r2SCAN meta-GGA gives MnRh4Ga3 (space group Fd-3m) a bulk modulus of 206 GPa.

r2SCAN meta-GGA predicts that Al4 Ga2 Mg2 O11 (space group C2/m, No. 12) has a bulk modulus of 198 GPa.

r2SCAN meta-GGA predicts that thallium iridate (10-11) (space group P3_121, No. 152) has a surface energy of 1.18 J/m2.

r2SCAN meta-GGA predicts that KTi4O4N2 (space group P21/m) has a net magnetic moment of 0.00 μB/atom.

r2SCAN meta-GGA predicts that the (010) surface of Nb2VS4 (space group Pnnm) has an ionization energy of 3.10 eV.

r²SCAN+rVV10 gives Ba2HfS4 (space group I4/mmm) a bulk modulus of 64 GPa.

r2SCAN meta-GGA gives Si2 Sm1 Tc2 (112) (space group I4/mmm, No. 139) a work function of 4.18 eV.

r2SCAN meta-GGA predicts that SiPSe (space group P21) has an electronic permittivity by r2SCAN of 6.85.